r²SCAN+rVV10 with PBEsol's Born charges and ε∞ gives Ruddlesden-Popper Sr4Zr3O10 (stress-free, space group P21/c, the ideal Ruddlesden-Popper cell's axes a ≤ b, single domain at 0 K and fixed strain) (remark: the Ruddlesden-Popper cell can't hold tilts that may lower it) a lowest principal static permittivity of 21.0, a middle principal static permittivity of 28.7 and a highest principal static permittivity of 36.3. CCSD(T)//ωB97X-D3(BJ) predicts that the gas-phase ion-pair formation e⁻ + Rh(allyl)2 → Rh(allyl)⁺ + allyl⁻ + e⁻ (remark: not checked against measurements) has a thermochemical threshold energy at 0 K of 9.21 eV. scalar-relativistic r²SCAN predicts that an isolated system of one neutral boron atom and one neutral vanadium atom (best candidate found for the electronic ground state) has a highest occupied orbital energy (0.1 Å apart) of -2.48 eV, a highest occupied orbital energy (0.125 Å apart) of -4.70 eV, a highest occupied orbital energy (0.15 Å apart) of -4.74 eV, a highest occupied orbital energy (0.2 Å apart) of -4.80 eV, a highest occupied orbital energy (0.25 Å apart) of -4.81 eV and a highest occupied orbital energy (0.3 Å apart) of -4.82 eV. r²SCAN+rVV10 gives free-standing monolayer 2H-MoSe2 with N replacing Se next to a vacancy of Se in the opposite Se plane (remark: not checked against measurements) a formation energy when neutral (from N2 gas and solid Se) of 3.25 eV.